DFT results

* fredrikssonite (Mg2MnO2(BO3)): r2SCAN+U magnetization M 0.00 μB/atom
* Ca3RuO6 (space group P21/c, monoclinic): r2SCAN magnetization M 0.20 μB/atom